{"compound": "rhombohedral Cs4CdF6", "space_group": "R-3c", "method": "r2SCAN + SOC", "valence spin splitting [meV]": 0.00, "valence spin splitting coefficient α [eV Å]": 0.00, "conduction spin splitting [meV]": 0.00, "conduction spin splitting coefficient α [eV Å]": 0.00}
{"compound": "monoclinic SrCr3(P2O7)2", "space_group": "P2_1/c", "method": "r2SCAN+U shifted to the HSE06 gap", "onset of direct absorption at 1 per μm [eV]": 3.93, "theoretical onset above band gap [eV]": 0.08, "onset of direct absorption at 10 per μm [eV]": 7.34, "direct absorption at 589 nm [per μm]": 0.00, "efficiency of an ideal solar cell 0.5 μm thick by direct absorption [%]": 0.1}
{"compound": "orthorhombic SrZn2AsN", "space_group": "Cmcm", "method": "HSE06", "theoretical least direct gap [eV]": 0.73, "theoretical band gap with spin-orbit coupling [eV]": 0.66}
{"compound": "Ag2InAl", "space_group": "P4/mmm", "method": "r2SCAN", "field gradient Vzz (Ag) [×10²¹ V/m²]": 1.76, "field gradient's asymmetry (Ag)": 0.00, "field gradient Vzz (In) [×10²¹ V/m²]": 5.13, "field gradient's asymmetry (In)": 0.00, "quadrupole coupling size (In) [MHz]": 95.7, "highest NQR line (In) [MHz]": 15.9}
{"compound": "Nb2W3", "space_group": "I4/mmm", "method": "r2SCAN", "states at the Fermi level per eV per atom of its element (Nb 4d)": 0.35, "states at the Fermi level per eV per atom of its element (W 5d)": 0.38}
{"compound": "monoclinic Zn2Sn2As3P", "space_group": "C2", "method": "r2SCAN+rVV10", "shear modulus [GPa]": 37.5, "Young's modulus [GPa]": 94.9, "Poisson ratio": 0.27, "density [g/cm³]": 5.33, "hydrostatic bulk modulus [GPa]": 67.6, "universal anisotropy index": 0.60}
{"compound": "monoclinic C6H19N4O7P", "space_group": "P2_1", "method": "r2SCAN + SOC", "valence spin splitting [meV]": 0.00, "conduction spin splitting [meV]": 0.00}
{"compound": "orthorhombic Sc3BO6", "space_group": "Cmc2_1", "method": "r2SCAN", "mean Bader charge (Sc) [e]": 2.10, "mean Bader charge (B) [e]": 2.41, "mean Bader charge (O) [e]": -1.45}